Simulation summary

crystal & symmetry & theory & remark & formation energy from the elements [eV/atom] \\
\hline
BaCdAu2As2 & P-3m1 & LDA & doubtful: it includes the strain energy of another functional's geometry & -0.4 \\
Ti2FeN & R-3m & RPA@PBEsol & doubtful: it includes the strain energy of another functional's geometry & -0.9 \\
FeTeMoO6 & P21212 & r2SCAN & not the ground state; doubtful: it includes the strain energy of another functional's geometry & -1.6 \\
La2Pd & Pnma & PBEsol & - & -0.5 \\
carbon diselenide & P-3m1 & r2SCAN & doubtful: it includes the strain energy of another functional's geometry & 1.5 \\
KInC2O6 & R-3 & r2SCAN & - & -1.8 \\
Ti2Mn2VNiAl2 & P-4m2 & PBEsol & doubtful & -0.3 \\
C4H6N2S2Pb & Pmmn & r2SCAN+rVV10+SOC & - & 0.0 \\
Pt3PdS8 & R-3m & LDA & doubtful: it includes the strain energy of another functional's geometry & -0.6 \\
ordered Hf2Mo0.5W0.5Pb & P4/mmm & MACE-MPA-0 (machine-learned potential) & doubtful: it relaxed to a cell whose proportions differ from the given one's by over 8% & 0.0 \\
Ti2PtSiGe & Immm & PBEsol & - & -0.9 \\
Sc3CuSnSe7 & P63 & PBEsol & - & -1.1 \\
InB4N5 & Imm2 & PET-MAD-S 1.6 (machine-learned potential) & - & -0.7 \\
copper cadmium germanium sulfide & P1 & WC & doubtful: it includes the strain energy of another functional's geometry & -0.4 \\
Ga7N2P3As2 & R3m & PET-OMAD-S (machine-learned potential) & - & -0.2 \\
PtPdCuGa & P4mm & RPA@r2SCAN & - & -0.5 \\